DFT results

With HSE06 hybrid DFT, we obtain for a Ta-for-Zr substitution in m-zirconia (remark: shallow levels aren't counted) a highest stable charge of 1 e and a lowest stable charge of 0 e.

With r2SCAN meta-GGA, we obtain for the (001) AgHf surface (space group P4/nmm) (Ag termination above Hf) a tensile surface stress averaged over directions of 3.3 N/m.